Computed values

## hexagonal lanthanum sesquioxide, Sb_La, charge -1, spin 1/2, about Cs symmetry, nucleus: Sb with 3 O at 2.04 to 2.17 Å, part of the defect and with the most spin
hybrid DFT (HSE06) results
remark: this charge is never the stable one
f-orbital spin population in the atom's PAW sphere: 0.002 electrons